Relaxed structures from a DFT study of a Ga vacancy near the interface of pseudomorphic Al0.5Ga0.5N on GaN(0001)

They can include metastable forms and reference structures, such as a clean host or a free molecule. Learned potentials proposed many of the starting structures, and made any amorphous part.

A periodic cell (Al80Ga239N320, charge +1), relaxed in HSE06:
639
Lattice="12.7344 11.0283 0 -12.7344 11.0283 0 0 0 25.6158" pbc="T T T"
N 0.001 1.84 0.726
N -4.778 4.594 0.681
N -1.591 4.597 0.727
N 1.589 4.595 0.683
N 4.777 4.597 0.728
N -6.37 7.351 0.681
N -3.183 7.354 0.726
N -0.003 7.351 0.683
N 3.185 7.354 0.728
N 6.364 7.351 0.683
N -11.141 10.111 0.726
N -7.962 10.108 0.681
N -4.774 10.111 0.726
N -1.595 10.108 0.682
N 1.593 10.111 0.728
N 4.773 10.108 0.683
N 7.96 10.111 0.727
N 11.14 10.108 0.682
N -9.553 12.866 0.682
N -6.366 12.868 0.727
N -3.186 12.866 0.682
N 0.001 12.868 0.727
N 3.181 12.866 0.683
N 6.368 12.868 0.727
N 9.548 12.866 0.682
N -4.778 15.623 0.683
N -1.591 15.625 0.726
N 1.589 15.623 0.681
N 4.777 15.625 0.726
N -3.182 18.382 0.727
N -0.003 18.38 0.681
N 3.185 18.382 0.726
Ga -3.19 3.674 1.334
Ga 0.004 3.679 1.348
Ga 3.178 3.673 1.335
Ga -4.782 6.431 1.334
Ga -1.588 6.436 1.348
Ga 1.586 6.431 1.336
Ga 4.78 6.436 1.349
Ga -9.547 9.193 1.347
Ga -6.373 9.187 1.334
Ga -3.18 9.194 1.347
Ga -0.006 9.188 1.335
Ga 3.188 9.194 1.349
Ga 6.362 9.188 1.335
Ga 9.556 9.193 1.348
Ga -11.138 11.95 1.347
Ga -7.965 11.944 1.334
Ga -1.598 11.945 1.334
Ga 4.77 11.945 1.335
Ga 11.137 11.945 1.334
Ga -4.771 11.95 1.348
Ga 1.596 11.951 1.348
Ga 7.963 11.951 1.348
Ga -6.363 14.707 1.348
Ga -3.189 14.702 1.334
Ga 0.004 14.708 1.348
Ga 3.178 14.703 1.334
Ga 6.371 14.708 1.348
Ga -4.781 17.459 1.335
Ga -1.587 17.465 1.348
Ga 1.586 17.459 1.334
Ga 4.779 17.465 1.347
Ga -0.005 20.216 1.334
N -3.187 3.675 3.295
N 0.001 3.677 3.304
N 3.181 3.675 3.296
N -4.779 6.432 3.295
N -1.591 6.434 3.304
N 1.589 6.432 3.297
N 4.776 6.435 3.305
N -9.55 9.191 3.303
N -6.37 9.189 3.295
N -3.183 9.192 3.303
N -0.003 9.19 3.297
N 3.184 9.191 3.305
N 6.364 9.189 3.297
N 9.552 9.191 3.303
N -11.142 11.948 3.303
N -7.962 11.946 3.295
N -4.774 11.948 3.303
N -1.595 11.947 3.295
N 1.593 11.949 3.304
N 4.773 11.947 3.296
N 7.96 11.949 3.303
N 11.14 11.946 3.295
N -6.366 14.705 3.304
N -3.186 14.703 3.295
N 0.001 14.706 3.303
N 3.181 14.704 3.295
N 6.368 14.706 3.303
N -4.778 17.461 3.296
N -1.591 17.462 3.303
N 1.589 17.46 3.295
N 4.776 17.463 3.303
N -0.003 20.217 3.295
Ga -0.002 1.837 3.928
Ga -4.776 4.596 3.932
Ga -1.595 4.594 3.928
Ga 1.591 4.595 3.932
Ga 4.774 4.594 3.929
Ga -6.368 7.353 3.932
Ga -3.187 7.352 3.928
Ga -0.001 7.353 3.932
Ga 3.182 7.352 3.93
Ga 6.368 7.353 3.933
Ga -11.144 10.108 3.929
Ga -7.959 10.109 3.932
Ga -4.778 10.109 3.929
Ga -1.593 10.111 3.931
Ga 1.59 10.11 3.929
Ga 4.776 10.111 3.933
Ga 7.958 10.11 3.928
Ga 11.143 10.11 3.932
Ga -9.551 12.865 3.931
Ga -6.369 12.865 3.929
Ga -3.184 12.867 3.932
Ga -0.002 12.867 3.929
Ga 3.184 12.868 3.932
Ga 6.366 12.867 3.929
Ga 9.551 12.867 3.932
Ga -4.775 15.624 3.932
Ga -1.593 15.623 3.929
Ga 1.592 15.624 3.933
Ga 4.773 15.623 3.929
Ga -3.185 18.38 3.929
Ga 0 18.381 3.932
Ga 3.182 18.38 3.929
N -0.002 1.837 5.889
N -4.776 4.595 5.891
N -1.594 4.594 5.888
N 1.59 4.595 5.893
N 4.774 4.595 5.891
N -6.369 7.352 5.891
N -3.186 7.352 5.889
N -0.002 7.352 5.893
N 3.182 7.352 5.893
N 6.367 7.352 5.893
N -11.144 10.108 5.889
N -7.96 10.109 5.891
N -4.778 10.109 5.889
N -1.594 10.11 5.89
N 1.59 10.11 5.891
N 4.774 10.11 5.893
N 7.959 10.11 5.889
N 11.142 10.109 5.891
N -9.552 12.864 5.89
N -6.369 12.865 5.889
N -3.185 12.867 5.891
N -0.002 12.867 5.89
N 3.183 12.867 5.891
N 6.366 12.867 5.889
N 9.55 12.866 5.891
N -4.776 15.623 5.891
N -1.593 15.623 5.89
N 1.591 15.623 5.891
N 4.774 15.623 5.89
N -3.184 18.38 5.889
N -0.001 18.38 5.891
N 3.182 18.38 5.889
Ga -3.186 3.676 6.521
Ga -0.004 3.674 6.518
Ga 3.183 3.673 6.516
Ga -4.778 6.433 6.521
Ga -1.597 6.432 6.518
Ga 1.589 6.433 6.519
Ga 4.774 6.432 6.519
Ga -9.553 9.189 6.521
Ga -6.369 9.19 6.521
Ga -3.187 9.19 6.52
Ga -0.004 9.192 6.517
Ga 3.182 9.191 6.52
Ga 6.369 9.192 6.517
Ga 9.55 9.19 6.521
Ga -11.144 11.945 6.52
Ga -7.96 11.946 6.521
Ga -4.777 11.946 6.521
Ga -1.593 11.948 6.521
Ga 1.59 11.95 6.519
Ga 7.958 11.948 6.521
Ga 11.141 11.946 6.521
Ga 4.775 11.95 6.519
Ga -6.367 14.702 6.519
Ga -3.184 14.704 6.521
Ga -0.002 14.705 6.521
Ga 3.183 14.706 6.522
Ga 6.365 14.705 6.521
Ga -4.774 17.461 6.519
Ga -1.592 17.461 6.521
Ga 1.591 17.462 6.522
Ga 4.773 17.461 6.521
Ga 0 20.218 6.521
N -3.186 3.676 8.481
N -0.005 3.673 8.48
N 3.182 3.671 8.476
N -4.778 6.433 8.48
N -1.597 6.431 8.48
N 1.589 6.432 8.485
N 4.774 6.433 8.488
N -9.553 9.189 8.483
N -6.369 9.189 8.48
N -3.187 9.19 8.482
N -0.005 9.192 8.477
N 3.182 9.19 8.488
N 6.369 9.192 8.477
N 9.55 9.19 8.483
N -11.145 11.945 8.482
N -7.96 11.946 8.48
N -4.777 11.946 8.483
N -1.594 11.948 8.481
N 1.59 11.95 8.482
N 7.958 11.948 8.483
N 11.141 11.946 8.48
N 4.775 11.95 8.48
N -6.367 14.702 8.481
N -3.185 14.704 8.481
N -0.002 14.705 8.483
N 3.182 14.704 8.482
N 6.365 14.705 8.483
N -4.774 17.46 8.479
N -1.593 17.461 8.483
N 1.591 17.461 8.481
N 4.773 17.461 8.483
N -0.001 20.217 8.48
Ga -0.003 1.833 9.112
Ga -4.776 4.596 9.111
Ga -1.596 4.593 9.112
Ga 1.589 4.586 9.099
Ga 4.773 4.586 9.102
Ga -6.369 7.352 9.111
Ga -3.19 7.352 9.112
Ga -0.009 7.355 9.099
Ga 3.18 7.351 9.101
Ga 6.374 7.356 9.1
Ga -11.145 10.106 9.114
Ga -7.96 10.107 9.111
Ga -4.78 10.108 9.113
Ga -1.597 10.112 9.109
Ga 1.583 10.113 9.103
Ga 4.781 10.115 9.101
Ga 7.96 10.111 9.112
Ga 11.144 10.108 9.111
Ga -9.552 12.861 9.109
Ga -6.37 12.862 9.112
Ga -3.185 12.867 9.111
Ga -0.004 12.868 9.113
Ga 3.183 12.869 9.111
Ga 6.366 12.868 9.113
Ga 9.551 12.867 9.111
Ga -4.775 15.623 9.11
Ga -1.594 15.623 9.114
Ga 1.591 15.624 9.112
Ga 4.772 15.623 9.114
Ga -3.183 18.38 9.112
Ga 0.001 18.38 9.111
Ga 3.181 18.379 9.114
N -0.004 1.832 11.075
N -4.774 4.597 11.07
N -1.595 4.594 11.076
N 1.592 4.587 11.059
N 4.768 4.585 11.066
N 3.177 7.349 11.095
N -6.368 7.353 11.07
N -3.191 7.352 11.075
N -0.007 7.358 11.059
N 6.373 7.359 11.06
N -11.146 10.105 11.076
N -7.959 10.108 11.07
N -4.782 10.107 11.076
N -1.595 10.112 11.071
N 1.58 10.109 11.068
N 4.783 10.112 11.062
N 7.958 10.109 11.077
N 11.145 10.109 11.07
N -9.551 12.863 11.07
N -6.372 12.863 11.076
N -3.185 12.868 11.071
N -0.006 12.865 11.076
N 3.184 12.865 11.073
N 6.366 12.866 11.076
N 9.553 12.868 11.07
N -4.777 15.626 11.072
N -1.597 15.622 11.076
N 1.592 15.623 11.071
N 4.771 15.621 11.076
N -3.185 18.379 11.075
N 0.002 18.38 11.07
N 3.179 18.378 11.076
Ga -3.189 3.675 11.711
Ga -0.004 3.67 11.695
Ga 3.178 3.667 11.702
Ga -4.783 6.432 11.71
Ga -1.599 6.434 11.695
Ga 1.578 6.425 11.665
Ga 4.781 6.43 11.651
Ga -9.551 9.188 11.701
Ga -6.373 9.187 11.712
Ga -3.188 9.192 11.7
Ga -0.01 9.191 11.703
Ga 3.184 9.196 11.654
Ga 6.369 9.192 11.705
Ga 9.555 9.191 11.699
Ga -11.143 11.943 11.7
Ga -7.962 11.941 11.71
Ga -4.776 11.947 11.7
Ga -1.598 11.949 11.71
Ga 11.138 11.943 11.71
Ga 1.589 11.952 11.697
Ga 4.775 11.95 11.707
Ga 7.962 11.951 11.699
Ga -6.366 14.701 11.696
Ga -3.187 14.703 11.712
Ga 0 14.707 11.7
Ga 3.18 14.704 11.713
Ga 6.368 14.708 11.7
Ga -4.774 17.461 11.707
Ga -1.588 17.462 11.7
Ga 1.589 17.459 11.712
Ga 4.774 17.462 11.701
Ga -0.002 20.215 11.712
N 1.322 6.277 13.601
N 5.028 6.325 13.58
N 3.217 9.462 13.585
N 3.151 3.645 13.68
N -3.217 3.659 13.681
N 0.015 3.674 13.655
N -4.814 6.416 13.68
N -1.586 6.449 13.655
N -9.521 9.206 13.658
N -6.4 9.171 13.681
N -3.159 9.209 13.657
N -0.043 9.179 13.681
N 6.349 9.181 13.684
N 9.586 9.208 13.657
N -7.989 11.925 13.681
N -1.626 11.934 13.681
N 4.756 11.948 13.681
N 11.108 11.924 13.68
N -11.115 11.959 13.658
N -4.744 11.962 13.657
N 1.615 11.976 13.657
N 7.992 11.97 13.657
N -6.333 14.711 13.656
N -3.215 14.688 13.682
N 0.029 14.726 13.657
N 3.152 14.688 13.682
N 6.398 14.729 13.656
N -4.787 17.446 13.68
N 1.562 17.443 13.681
N -1.555 17.478 13.656
N 4.803 17.479 13.657
N -0.03 20.199 13.681
Ga -0.005 1.818 14.278
Al 1.581 4.518 14.284
Ga 4.771 4.537 14.297
Al -4.778 4.598 14.263
Ga -1.598 4.593 14.277
Al -6.375 7.351 14.263
Ga -3.205 7.357 14.278
Al -0.072 7.383 14.284
Al 6.432 7.388 14.288
Ga -11.14 10.104 14.277
Al -7.962 10.103 14.263
Ga -4.779 10.11 14.277
Al -1.611 10.119 14.264
Ga 1.539 10.137 14.299
Ga 7.982 10.123 14.279
Al 11.145 10.106 14.264
Al 4.839 10.151 14.289
Al -9.553 12.845 14.264
Ga -6.363 12.853 14.277
Al -3.189 12.868 14.263
Ga -0.009 12.88 14.277
Al 3.183 12.871 14.264
Ga 6.382 12.885 14.278
Al 9.552 12.868 14.264
Al -4.774 15.622 14.264
Ga -1.591 15.627 14.277
Al 1.59 15.625 14.263
Ga 4.776 15.627 14.277
Ga -3.161 18.385 14.278
Al 0.003 18.379 14.263
Ga 3.185 18.38 14.277
N 0.028 1.851 16.235
N -4.807 4.579 16.16
N -1.563 4.613 16.235
N 1.56 4.566 16.164
N 4.804 4.602 16.238
N -6.402 7.334 16.16
N -0.043 7.341 16.165
N 6.344 7.34 16.166
N -3.16 7.371 16.235
N -11.114 10.125 16.235
N -7.993 10.089 16.16
N -4.749 10.126 16.235
N -1.627 10.092 16.16
N 1.611 10.134 16.24
N 4.753 10.098 16.167
N 7.99 10.128 16.237
N 11.111 10.09 16.16
N -9.584 12.846 16.16
N -3.219 12.848 16.16
N 3.151 12.848 16.16
N 9.52 12.849 16.16
N -6.339 12.879 16.235
N 0.024 12.887 16.235
N 6.4 12.888 16.236
N -4.809 15.606 16.16
N -1.565 15.642 16.235
N 1.558 15.605 16.16
N 4.804 15.64 16.235
N -3.151 18.399 16.236
N -0.031 18.362 16.16
N 3.212 18.397 16.235
N 3.211 7.373 16.451
Ga -3.196 3.671 16.807
Al -0.005 3.669 16.807
Ga 3.174 3.659 16.821
Ga -4.79 6.429 16.808
Al -1.602 6.434 16.807
Ga 1.538 6.404 16.808
Al 4.832 6.408 16.813
Al -9.546 9.191 16.802
Ga -6.378 9.184 16.806
Al -3.183 9.195 16.803
Ga -0.02 9.192 16.821
Ga 6.367 9.192 16.823
Al 9.56 9.195 16.804
Al 3.189 9.256 16.815
Al -11.138 11.946 16.803
Ga -7.968 11.937 16.808
Al -4.77 11.948 16.802
Ga -1.605 11.946 16.808
Ga 11.132 11.939 16.808
Al 1.592 11.967 16.806
Ga 4.771 11.962 16.813
Al 7.967 11.954 16.804
Al -6.353 14.697 16.805
Ga -3.191 14.699 16.806
Al 0.004 14.712 16.802
Ga 3.174 14.705 16.806
Al 6.373 14.713 16.803
Ga -4.767 17.452 16.812
Al -1.582 17.465 16.803
Ga 1.583 17.457 16.806
Al 4.779 17.465 16.801
Ga -0.008 20.212 16.806
N 0.033 3.695 18.696
N -1.56 6.454 18.696
N 4.815 6.45 18.7
N -9.517 9.21 18.695
N -3.15 9.211 18.695
N 3.217 9.219 18.701
N 9.585 9.211 18.697
N -11.109 11.967 18.695
N -4.742 11.967 18.695
N 1.625 11.969 18.696
N 7.993 11.968 18.696
N -6.333 14.724 18.696
N 0.033 14.725 18.695
N 6.401 14.726 18.695
N -1.558 17.482 18.695
N 4.809 17.481 18.695
N -3.215 3.659 18.764
N 3.152 3.657 18.77
N -4.808 6.416 18.765
N 1.555 6.413 18.764
N -6.399 9.172 18.764
N -0.033 9.174 18.77
N 6.337 9.174 18.771
N -7.991 11.929 18.765
N -1.624 11.93 18.765
N 4.745 11.932 18.766
N 11.11 11.929 18.765
N -3.216 14.687 18.764
N 3.151 14.687 18.764
N -4.806 17.444 18.766
N 1.56 17.444 18.764
N -0.032 20.2 18.764
Ga 0.008 1.84 19.339
Al -4.782 4.593 19.336
Ga -1.586 4.6 19.339
Al 1.583 4.586 19.341
Ga 4.785 4.592 19.345
Al -6.375 7.349 19.335
Ga -3.179 7.359 19.339
Al -0.013 7.351 19.341
Ga 3.191 7.358 19.338
Al 6.369 7.353 19.344
Ga -11.134 10.113 19.337
Al -7.966 10.105 19.335
Ga -4.769 10.114 19.337
Al -1.603 10.109 19.339
Ga 1.593 10.122 19.346
Al 4.775 10.113 19.344
Ga 7.973 10.118 19.342
Al 11.138 10.106 19.337
Al -9.557 12.858 19.339
Ga -6.359 12.868 19.339
Al -3.191 12.864 19.336
Ga 0.005 12.875 19.339
Al 3.177 12.867 19.338
Ga 6.378 12.876 19.34
Al 9.546 12.864 19.337
Al -4.78 15.619 19.338
Ga -1.584 15.629 19.337
Al 1.586 15.622 19.335
Ga 4.783 15.63 19.337
Ga -3.171 18.387 19.34
Al -0.005 18.378 19.335
Ga 3.191 18.385 19.336
N -4.811 4.576 21.227
N 1.556 4.576 21.228
N -6.403 7.333 21.226
N -0.035 7.333 21.229
N 6.332 7.333 21.23
N -7.994 10.09 21.226
N -1.628 10.09 21.228
N 4.741 10.09 21.23
N 11.107 10.09 21.227
N -9.586 12.846 21.228
N -3.219 12.847 21.227
N 3.148 12.847 21.228
N 9.516 12.847 21.227
N -4.811 15.604 21.227
N 1.556 15.604 21.226
N -0.035 18.361 21.226
N 0.03 1.856 21.297
N -1.562 4.614 21.297
N 4.805 4.613 21.299
N -3.154 7.371 21.296
N 3.213 7.371 21.293
N -11.113 10.127 21.296
N -4.746 10.128 21.296
N 1.621 10.128 21.299
N 7.99 10.128 21.298
N -6.337 12.885 21.296
N 0.03 12.885 21.296
N 6.398 12.885 21.297
N -1.562 15.642 21.296
N 4.805 15.641 21.296
N -3.154 18.399 21.297
N 3.214 18.398 21.295
Ga -3.195 3.671 21.867
Al 0.004 3.679 21.87
Ga 3.173 3.669 21.87
Ga -4.787 6.428 21.867
Al -1.588 6.436 21.87
Ga 1.581 6.428 21.87
Al 4.781 6.437 21.87
Al -9.546 9.193 21.867
Ga -6.378 9.185 21.866
Al -3.18 9.194 21.869
Ga -0.012 9.186 21.87
Al 3.189 9.195 21.871
Ga 6.358 9.186 21.871
Al 9.557 9.194 21.869
Al -11.138 11.95 21.869
Ga -7.969 11.941 21.867
Ga -1.603 11.943 21.868
Ga 4.765 11.945 21.869
Ga 11.132 11.942 21.867
Al -4.77 11.951 21.868
Al 1.596 11.953 21.87
Al 7.965 11.952 21.869
Al -6.361 14.707 21.87
Ga -3.193 14.699 21.867
Al 0.005 14.709 21.868
Ga 3.173 14.701 21.867
Al 6.372 14.709 21.868
Ga -4.784 17.455 21.869
Al -1.586 17.465 21.868
Ga 1.582 17.456 21.866
Al 4.78 17.465 21.867
Ga -0.01 20.213 21.866
N -3.218 3.657 23.824
N 0.035 3.697 23.762
N 3.149 3.657 23.825
N -4.81 6.414 23.823
N 1.558 6.415 23.824
N -1.557 6.454 23.762
N 4.81 6.455 23.762
N -9.516 9.211 23.761
N -6.402 9.171 23.823
N -3.149 9.211 23.762
N -0.034 9.171 23.825
N 3.218 9.211 23.763
N 6.333 9.171 23.825
N 9.585 9.211 23.762
N -7.993 11.928 23.824
N -1.626 11.928 23.824
N 4.741 11.929 23.825
N 11.108 11.928 23.823
N -11.108 11.968 23.762
N -4.741 11.968 23.761
N 1.627 11.968 23.763
N 7.994 11.968 23.762
N -6.333 14.725 23.762
N -3.218 14.685 23.823
N 0.035 14.725 23.761
N 3.149 14.685 23.823
N 6.402 14.725 23.761
N -4.81 17.442 23.825
N 1.558 17.442 23.823
N -1.557 17.482 23.761
N 4.81 17.482 23.761
N -0.034 20.199 23.823
Ga 0.005 1.841 24.392
Al -4.78 4.594 24.399
Ga -1.587 4.599 24.392
Al 1.587 4.593 24.401
Ga 4.78 4.599 24.393
Al -6.372 7.351 24.399
Ga -3.179 7.356 24.391
Al -0.005 7.351 24.401
Ga 3.188 7.356 24.394
Al 6.363 7.351 24.401
Ga -11.137 10.112 24.391
Al -7.963 10.107 24.399
Ga -4.771 10.113 24.391
Al -1.597 10.108 24.401
Ga 1.597 10.114 24.393
Al 4.771 10.108 24.401
Ga 7.965 10.113 24.392
Al 11.139 10.108 24.4
Al -9.555 12.864 24.4
Ga -6.362 12.869 24.392
Al -3.188 12.865 24.4
Ga 0.005 12.871 24.392
Al 3.179 12.866 24.401
Ga 6.372 12.871 24.392
Al 9.547 12.865 24.4
Al -4.779 15.622 24.401
Ga -1.587 15.627 24.391
Al 1.588 15.622 24.399
Ga 4.78 15.628 24.391
Ga -3.178 18.384 24.392
Al -0.004 18.379 24.399
Ga 3.189 18.384 24.39
